* CdCl2 (Pnnm), (001) facet, d_slab = 9.7 Å: r²SCAN CBM depth below vacuum 4.60 eV
* rocksalt AlN, (001) facet, d_slab = 8.1 Å: GGA-PBE CBM depth below vacuum 1.57 eV [expt.: AlN (P63mc): electron affinity 1.9 eV]
* ZrS2 (P6_3mc), 2D sheet, 2 layers thick: r2SCAN+rVV10 CBM depth below vacuum 5.35 eV
* SnSi2N4 (P2_1/m), (010) facet, d_slab = 7.6 Å: PBEsol+D3(BJ) CBM depth below vacuum 5.39 eV
* Sr2HfSnO6 (I4/m), (100) surface, 11.5 Å film: GGA-PBEsol CBM depth below vacuum 3.24 eV
* SbPO4 (P2_1/m), (010) facet, d_slab = 18.2 Å: r²SCAN CBM depth below vacuum 2.92 eV
* Rb2SiF6 (Fm-3m), (110) surface, 9.1 Å film: optB88-vdW CBM depth below vacuum 1.26 eV
* BiSbSTe2 (R3m), 2D sheet, 2 layers thick: PBEsol+D3(BJ) (remark: doubtful) CBM depth below vacuum 3.88 eV